Calculated properties

Q: What does r²SCAN+rVV10 give for orthorhombic AlGaN2 (010) [wurtzite (10-10)] covered by tetragonal CoSn2 (110) (remark: this method failed a lab check: work of separation)?
A: The work of separation (WoS) is 1.33 J/m2.